RPBE run on (100) GaCrO3 surface (C2/c, No. 15) finished: RPBE adsorption energy of O = 3.50 eV, CO adsorption energy using the revised PBE functional of Hammer, Hansen and Nørskov = -0.19 eV, E_ads(O) − E_ads(CO) (RPBE) = 3.69 eV
r2SCAN+U, scaled to measurement run on LiMgSbO4 (P4_122, No. 91) finished: Eem(Mn²⁺) from r²SCAN+U = 2.31 eV